{"compound": "KAtBr4", "space_group": "I4/mcm", "method": "r2SCAN+rVV10", "calculated band-gap energy [eV]": 2.10}
{"compound": "Cs₂S₂O₃·H₂O", "space_group": "#12", "method": "hybrid DFT (HSE06)", "calculated band-gap energy [eV]": 5.52}
{"compound": "BaGa(BO₃)F₂", "space_group": "#176", "method": "hybrid DFT (HSE06)", "calculated band-gap energy [eV]": 7.22}
{"compound": "Nb4Fe3Si5", "space_group": "Amm2", "method": "DFT (r2SCAN)", "calculated band-gap energy [eV]": 0.00}
{"compound": "C₁₀H₁₀N₄O₂", "space_group": "#2", "method": "hybrid DFT (HSE06)", "calculated band-gap energy [eV]": 3.18}
{"compound": "Hg₂MnTi₂S₆", "space_group": "#12", "method": "hybrid DFT (HSE06)", "calculated band-gap energy [eV]": 0.00}
{"compound": "ZrTeS", "space_group": "C2/m", "method": "r2SCAN+rVV10", "calculated band-gap energy [eV]": 0.00}
{"compound": "CuMn₂Fe₃(PO₄)₆", "space_group": "#1", "method": "r2SCAN+U", "calculated band-gap energy [eV]": 0.45}
{"compound": "La₂MgMoO₆", "space_group": "#2", "method": "GW (G0W0 from r2SCAN)", "calculated band-gap energy [eV]": 1.57}
{"compound": "Ti₆Sn₂O", "space_group": "#164", "method": "DFT (r2SCAN)", "calculated band-gap energy [eV]": 0.00}
{"compound": "BaPbGa₄O₈", "space_group": "#44", "method": "hybrid DFT (HSE06)", "calculated band-gap energy [eV]": 4.75}
{"compound": "BaSn₂F₁₀", "space_group": "#15", "method": "hybrid DFT (HSE06)", "calculated band-gap energy [eV]": 6.92}
{"compound": "Nb₂F₁₃", "space_group": "#2", "method": "hybrid DFT (HSE06)", "calculated band-gap energy [eV]": 3.04}
{"compound": "Y₃C₂Bi", "space_group": "#194", "method": "DFT (r2SCAN)", "calculated band-gap energy [eV]": 0.00}
{"compound": "RbTlAgCl₆", "space_group": "#5", "method": "r2SCAN+rVV10", "calculated band-gap energy [eV]": 0.68}
{"compound": "La₂MnZrS₆", "space_group": "#14", "method": "hybrid DFT (HSE06)", "calculated band-gap energy [eV]": 2.25}
{"compound": "Li₃MnO₂F₂", "space_group": "#65", "method": "hybrid DFT (HSE06)", "calculated band-gap energy [eV]": 4.76}
{"compound": "SrPt₄Ga₂Al", "space_group": "#166", "method": "DFT (r2SCAN)", "calculated band-gap energy [eV]": 0.00}
{"compound": "KNa₂AcBr₆", "space_group": "#146", "method": "hybrid DFT (HSE06)", "calculated band-gap energy [eV]": 5.70}
{"compound": "KEuCuH4", "space_group": "P21/m", "method": "hybrid DFT (HSE06)", "calculated band-gap energy [eV]": 2.23}
{"compound": "wurtzite BAs", "space_group": "P63mc", "method": "hybrid DFT (HSE06)", "calculated band-gap energy [eV]": 1.78, "measured": "BAs (zincblende, F-43m): band gap 1.82 eV"}
{"compound": "AgCoF₃", "space_group": "#12", "method": "r2SCAN+U", "calculated band-gap energy [eV]": 1.57}
{"compound": "SrRh2Sb2", "space_group": "C2/m", "method": "DFT (r2SCAN)", "calculated band-gap energy [eV]": 0.00}
{"compound": "CsInSnI₄", "space_group": "#107", "method": "hybrid DFT (HSE06)", "calculated band-gap energy [eV]": 1.22}